Simulation summary

Formula, Case, Method, Remark, ²⁹Si Fermi contact term [MHz], Anisotropic ²⁹Si hyperfine constant b (A∥ = a + 2b) [MHz]
diamond cubic elemental silicon, "S(Si)–Pt(Si), charge -1, spin 1/2, about Cs symmetry, nucleus: Si with 4 Si at 2.36 to 2.37 Å, 5.96 Å from the atom with the most spin, mean of 2 alike", hybrid DFT (HSE06), this charge is never the stable one; the isotropic part lacks core polarization, -31.1, -3.89